Computed values

- TiCo (space group Pm$\bar{3}$m, no. 221), with the lattice vectors of CoFe: PBE (remark: doubtful) spin polarization around the Fermi energy 1.82 %
- MoReTi$_{2}$S$_{8}$ (space group P3m1, no. 156): PBE (remark: doubtful) spin polarization around the Fermi energy 14.09 %
- HfVN2 (space group P4/mmm): AM05 (remark: doubtful) spin polarization around the Fermi energy 22.19 %, highest spin moment of any atom 0.467 μB
- Pt$_{3}$Fe$_{2}$ (space group R$\bar{3}$m, no. 166): LDA spin polarization around the Fermi energy -0.39 %, highest spin moment of any atom 2.369 μB
- Zr$_{2}$MoHfTe$_{8}$, two-dimensional crystal: PBE spin polarization around the Fermi energy 33.13 %, highest spin moment of any atom 0.869 μB
- L12 NiPt$_{3}$: BLYP (remark: doubtful) spin polarization around the Fermi energy -44.07 %
- Ga$_{2}$Ti$_{2}$CeSb (space group P4mm, no. 99), at 2 GPa: PBE spin polarization around the Fermi energy 43.96 %, highest spin moment of any atom 0.685 μB
- Fe$_{3}$C (space group Pnma, no. 62), (100)-plane biaxial strain: -0.75%: PBEsol spin polarization around the Fermi energy -7.95 %, highest spin moment of any atom 1.788 μB, E$_{strain}$ 1.444 meV/atom
- Pt$_{6}$FeMn (space group P4/mmm, no. 123): PBEsol spin polarization around the Fermi energy -6.58 %, highest spin moment of any atom 3.717 μB
- AlFeLa$_{2}$O$_{6}$ (space group P4/mmm, no. 123): LDA (remark: doubtful) spin polarization around the Fermi energy -77.62 %
- Mg4OsN4 (space group P-43m): LAK spin polarization around the Fermi energy -18.64 %, highest spin moment of any atom 0.770 μB
- MnFePd6 (space group Fm-3m), +3% biaxial strain in the (001) plane: r²SCAN (remark: doubtful) spin polarization around the Fermi energy -37.24 %